hexagonal Pt₂Si₃ in P6₃/mmc, no. 194, neutral H interstitial defect (Hᵢ), 30-atom cell, Pt-rich
functional: PET-MAD-S 1.6 (machine-learned potential)
energy of formation: 1.10 eV

monoclinic ordered W₀.₅Mo₀.₅S₁.₅Se₀.₅ in Pm, no. 6, two-dimensional crystal, 1 layer
functional: PBE+D3(BJ)
calculated smallest direct gap: 1.650 eV

cubic sodium monoxide in Fm3̄m, no. 225, neutral O-site vacancy (V_O), 48-atom cell, O-rich
functional: r2SCAN+rVV10
energy of formation: 5.41 eV

hexagonal Co₄CuAg₃ in P6̄m2, no. 187
functional: optB86b-vdW
net magnetization: 0.81 μB per atom

tungsten monophosphide, thin (100)-oriented layer, about 8 Å thick, with N for the outermost P
functional: DFT-PBEsol
work function φ: 4.81 eV

Ga2AsP in Cm, (010) surface, 17.6 Å film
functional: HSE06@PBE
IP: 5.42 eV

tetragonal RuCuAl₂ in P4/mmm, no. 123
functional: DFT-PBEsol
DOS near EF (about ±0.2 eV): 0.303 states/eV per atom
Fermi velocity averaged over the Fermi surface: 6.527 10⁵ m/s

pyrargyrite silver orthothioantimonite
functional: r2SCAN+D3(BJ)-ATM
calculated largest Eg near the Fermi energy: 1.131 eV
calculated E_gap (HOMO-LUMO): 1.131 eV
measured: optical gap 1.93 eV (pyrargyrite, single crystal, 300 K, synthetic crystal, absorption edge)

trigonal ordered In₀.₅Al₀.₅Sb in P3m1, no. 156
functional: MACE-MPA-0 (machine-learned potential)
atomic volume: 33.0 Å³ per atom

triclinic Cd₈Zn₃HgS₂Se₁₀ in P1, no. 1, Sb substituting for Se (Sb_Se) (site 4 of 10), 1 in 10
functional: MACE-MPA-0 (machine-learned potential)
substitution energy: 1.60 eV

Cd2HgCl6 in C2/m, sheet, 1 layer
functional: HSE06@PBE
E_vac − E_CBM: 4.44 eV

anatase TiO2 in I41/amd, (110) surface, 6.7 Å film
functional: BLYP
IP: 6.38 eV
measured: TiO2 (anatase, I41/amd): ionisation energy 7.3 eV (valence band maximum relative to vacuum)

Hf4AuZn in C2/m, (100) surface, 22.7 Å film
functional: BLYP
work function φ: 3.05 eV

SrWO4 in C2/c, neutral W vacancy, 24-atom cell
functional: DFT-r2SCAN
mean radial displacement of the defect's first coordination shell (positive outward): -0.494 angstrom
maximum host-atom displacement: 0.553 angstrom

Ga3AlO6 in R3, Cd substituting for Ga (site 2 of 3), 1 in 12
functional: DFT-PBEsol
net spin magnetisation per cell: 0.999 μ_B
largest local spin magnetic moment μ_spin: 0.099 μ_B

rutile WO2 in P42/mnm, (100) surface, 12.5 Å film
functional: DFT-PBEsol
DOS near EF (about ±0.2 eV): 0.304 states/eV per atom